| formula | space group | functional | result |
|---|---|---|---|
| B2 Cu1 Ir5 Mg2 | No. 127 | DFT-r2SCAN | mean Mg Bader volume 5.0 Å³; mean Ir Bader volume 18.9 Å³; mean Cu Bader volume 10.1 Å³; mean B Bader volume 6.2 Å³ |
| K2CuHCl6 | P21/c | r2SCAN+rVV10 | electron DOS effective mass 1.6 m_e; effective density of states at the conduction band edge at 300 K 5.2e+19 cm^-3; energy separation to the next conduction band 0.24 eV; hole mass 7.6 m_e; mh* (DOS) 10 m_e; VB effective density of states at 300 K 8.2e+20 cm^-3 |